cubic SrTiO3, Y-on-Ti substitution (Y_Ti)
functional: r2SCAN
Bader charge of the Y atom (defect charge +1): 2.18 e